AlKTeSe (space group C2/c, No. 15) | r2SCAN+rVV10 | magnetization M: 0.00 Bohr magnetons per atom
Sc₃Cs₄O₆ (space group P3̄1m, No. 162) | DFT (r2SCAN) | ΔHf: -2.52 eV per atom
La(SeO3)F (space group P21/c) | r2SCAN+U ΔSCF, scaled to measurement | estimated energy of the first Ce³⁺ 4f–5d absorption band: 3.94 eV
TiZrHSe (space group P4/nmm, No. 129) | r2SCAN+rVV10 | ΔHf: -0.91 eV per atom
CaCdW2O8 (space group C2/m) | PBE0 | cell volume per atom: 16.6 Å³ per atom
Al₃Rb₆H₄F₁₁ (space group Pmmm, No. 47) | DFT (r2SCAN) | hole self-trapping energy: 1.31 eV | STH level depth: 3.20 eV
Mg₃₂TeSe₂₅S₆ (space group P6̄m2, No. 187) | hybrid DFT (HSE06) | calculated band gap: 3.28 eV
AlPtNb (space group F4̄3m, No. 216), temperature: 300, bands: hse06, doping: 20 | r2SCAN's bands fitted to HSE06's (with spin-orbit coupling) | band gap (+) or band overlap (−) of the band structure used, in HSE06 with SOC: 0.50 eV
RbSc3O5 (space group C2/m), (51-2) surface | r2SCAN+rVV10 | surface energy per unit area: 0.93 J/m²
Sr2ScTaSi2O10 (space group P-1) | hybrid DFT (HSE06) | static relative permittivity: 15.3
(101) SnZn₂GeAs₄ surface (space group I4̄, No. 82) | DFT (r2SCAN) | surface energy per unit area: 0.69 J/m²
ordered Cd₀.₇₅Zn₀.₂₅O (space group Pmn2₁, No. 31) | r2SCAN+rVV10 | G: 18 GPa | Young modulus: 53 GPa